Computed values

We ran SevenNet-l3i5+D3(BJ) (machine-learned potential) on Sc4InN5 (I4/mmm) (remark: without LO-TO splitting) and found that its ω_max(Γ) is 594 cm⁻¹.
We ran MACE-MPA-0 (machine-learned potential) on TiPt2CoSi4 (Pm) (remark: without LO-TO splitting) and found that its ω_max(Γ) is 392 cm⁻¹.
When MgPbS2 (R3m) is calculated with DFT-PBE (remark: without LO-TO splitting), the ω_max(Γ) is 316 cm⁻¹.
When Sn2Ge2SeTe3 (Cm) is calculated with PET-OMat-S (machine-learned potential) (remark: without LO-TO splitting), the ω_max(Γ) is 170 cm⁻¹.